Calculated properties

Task: estimate the PBEsol+DMFT at 600 K with a fixed double counting, paramagnetic result for GaVTi2 in P-6m2.
Answer: E_g (DMFT, paramagnetic) 0.0 eV, effective mass enhancement from dynamical mean-field theory 1.33, Sommerfeld constant per formula unit calculated within DMFT 5.6 mJ/(mol K²), largest equal-time local moment ⟨m_z²⟩^(1/2) from dynamical mean-field theory (DMFT) 2.06 μB and largest screened local moment along one axis from paramagnetic DMFT 0.64 μB